First-principles data

According to r2SCAN+D3(BJ)-ATM, a Cl_{O} center in Ca3BSbO3 in P6_3/mmc (1 out of 18) has a theoretical widest gap near the Fermi level of 2.469 eV and a theoretical gap between filled and empty levels of 0.000 eV.
According to MACE-MPA-0 (machine-learned potential), a Va_{S}^0 center (site 2 of 4) in MoW2NbS8 in Imm2 (24-site supercell, all Δμ = 0 relative to the elemental phases) (remark: doubtful: it includes the strain energy of another functional's geometry) has a formation energy of 2.26 eV.
According to HSE06+D3(BJ), a S_{Se} center in CdI2-type hafnium(IV) selenide (1 out of 18) (remark: doubtful: it includes the strain energy of another functional's geometry) has a substitution energy of -0.48 eV.
According to r²SCAN, the (001) surface plane of Sn6Ru4Ce in I-42m (film thickness 9.7 Å) has a work function of 4.68 eV.